polar tetragonal (P4mm) PbTiO3(001) slab between the (001) faces of two short-circuited rhodium electrodes, 16 cation planes thick, TiO2 bottom and PbO top terminations, fcc Rh coherently strained to the film, atomically sharp monodomain model; PBEsol with a finer k-mesh on r2SCAN+rVV10 geometries (remark: not checked against measurements); ΔE (Pup state minus P_down state): -0.72 J m-2
short-circuited TiN(111)/ZrO2(001)/TiN(111) capacitor with a polar Pca2_1 film and Ti-terminated electrodes, 8 cation planes thick, rock-salt TiN strained to fit the film, abrupt single-domain model, polarization counted from cubic fluorite, with 1/2 O removed for each outermost cation at its top interface; PBEsol with a finer k-mesh on r2SCAN+rVV10 geometries (remark: not checked against measurements); ΔE (Pup state minus P_down state): 0.02 J m-2
shorted MIM structure with VN(001) plates and a (001)-oriented P4mm BaTiO3 insulator, 16 cation planes, TiO2 at the bottom and BaO at the top, NaCl-type VN electrodes coherently strained to the film, abrupt single-domain; spin-polarized r2SCAN+rVV10 on geometries relaxed without spin (remark: not checked against measurements); ΔE (Pup state minus P_down state): -0.10 J m-2
short-circuited TiN(111)/Hf0.5Zr0.5O2(001)/TiN(111) capacitor with a polar Pca2_1 film and N-terminated electrodes, 8 cation planes thick, ordered alloy, rock-salt TiN strained to fit the film, abrupt single-domain model, polarization counted from cubic fluorite, with 1 O added for each outermost cation at its top interface; RPBE on r2SCAN+rVV10 geometries (remark: not checked against measurements; an electrode reconstructed); ΔE (Pup state minus P_down state): -0.72 J m-2
orthorhombic (Pca2_1) Hf0.5Zr0.5O2(111) ferroelectric capacitor with Ru(0001) electrodes at zero bias, 6 cation planes thick, ordered alloy, hcp Ru strained to fit the film, abrupt single-domain model, polarization counted from cubic fluorite, with Mo in place of all the outermost cations and 1 O added for each outermost cation at its top interface; r2SCAN+rVV10 (remark: not checked against measurements); ΔE (Pup state minus P_down state): -0.77 J m-2; top-electrode voltage needed to cancel the built-in energy bias between the two polarities, to first order: 1.13 V
a shorted capacitor of polar (Pca21) Hf0.5Zr0.5O2 (001) on Ti-ended TiN(111) and under Ta-ended TaN(111), 8 cation planes thick, ordered alloy, rock-salt TiN and rock-salt TaN strained to fit the film, abrupt single-domain model, polarization counted from cubic fluorite; spin-polarized r2SCAN+rVV10 on geometries relaxed without spin (remark: not checked against measurements; an electrode reconstructed); ΔE (Pup state minus P_down state): -0.46 J m-2
polar tetragonal (P4mm) PbZr0.5Ti0.5O3(001) slab between the (001) faces of two short-circuited vanadium electrodes, 16 cation planes thick, ending in (Zr,Ti)O2 below and PbO above, ordered alloy, bcc V strained to fit the film, single domain; r2SCAN+rVV10 (remark: not checked against measurements; the electrode is strained by up to 5.3%; an interface reacted; an energy is sensitive to spin); ΔE (Pup state minus P_down state): 0.67 J m-2
shorted capacitor of polar (Pca21) Hf0.5Zr0.5O2 (001) on Ti-ended TiN(111) and under Al(111), 8 cation planes thick, ordered alloy, rock-salt TiN and fcc Al strained to fit the film, abrupt single-domain model, polarization counted from cubic fluorite; PBEsol with a finer k-mesh on r2SCAN+rVV10 geometries (remark: not checked against measurements; the top electrode is strained by up to 6.9%; an electrode reconstructed); ΔE (Pup state minus P_down state): -0.34 J m-2